Q: What does r2SCAN on HSE06 geometries give for the complex formed by a substitutional Ge impurity at the Al site and a substitutional La impurity at the Al site (Ge_Al–La_Al) in α-aluminum oxide (charge 0, spin 1/2, about C1 symmetry, nucleus: O with 3 Al at 1.82 to 1.97 Å and 1 Ge at 1.96 Å, 1.96 Å from the atom with the most spin) (remark: this charge is never the stable one)?
A: The CQ(¹⁷O) is 2.49 MHz and the ∫(ρ↑ − ρ↓) dV over the atom's Voronoi cell is 0.113 electrons.

Q: What does r2SCAN on HSE06 geometries give for a substitutional Ag impurity at the Hf site (Ag_Hf) in baddeleyite-type hafnia (charge -2, spin 1/2, about C1 symmetry, nucleus: O with 2 Hf at 1.97 to 2.07 Å and 1 Ag at 2.07 Å, 2.07 Å from the atom with the most spin)?
A: The CQ(¹⁷O) is -2.91 MHz and the ∫(ρ↑ − ρ↓) dV over the atom's Voronoi cell is 0.111 electrons.

Q: What does r2SCAN on HSE06 geometries give for Sc on Hf's site next to Sc on Hf's site in HfZrO4 in Pc (polar orthorhombic phase, Hf and Zr in alternate (001) planes, charge -1, spin 1/2, about C1 symmetry, nucleus: O with 2 Sc at 2.15 to 2.25 Å and 1 Zr at 2.25 Å, with the most spin) (remark: this charge is never the stable one)?
A: The CQ(¹⁷O) is -12.8 MHz and the ∫(ρ↑ − ρ↓) dV over the atom's Voronoi cell is 0.753 electrons.

Task: estimate the r2SCAN on HSE06 geometries result for the complex formed by a substitutional Hf impurity at the Zr site and a substitutional Mg impurity at the Zr site (Hf_Zr–Mg_Zr) in m-zirconium dioxide (charge -1, spin 1/2, about C1 symmetry, nucleus: O with 1 Mg at 2.18 Å, 1 Zr at 2.20 Å and 1 Hf at 2.23 Å, with the most spin) (remark: this charge is never the stable one).
Answer: CQ(¹⁷O) -13.7 MHz and ∫(ρ↑ − ρ↓) dV over the atom's Voronoi cell 0.793 electrons